Q: What does r2SCAN give for an In_Ge center in orthorhombic Na2Ga2GeSe6 in Fdd2, No. 43 (1-in-4 replacement)?
A: The lattice constant a is 13.17 Å, the lattice constant b is 24.18 Å, the lattice constant c is 7.627 Å, the mean distance from the doped site to its 4 nearest neighbours is 2.587 Å and the change in volume per atom is 0.775 %.

Task: estimate the PBEsol result for a Pb_Sn center (5-fold site) in orthorhombic Ba-Pd-Sn-Bi compound Ba2Pd4Sn3Bi in C222, No. 21 (1-in-9 replacement).
Answer: lattice constant a 6.795 Å, lattice constant b 6.809 Å, lattice constant c 10.56 Å, mean distance from the doped site to its 5 nearest neighbours 2.818 Å and change in volume per atom 0.607 %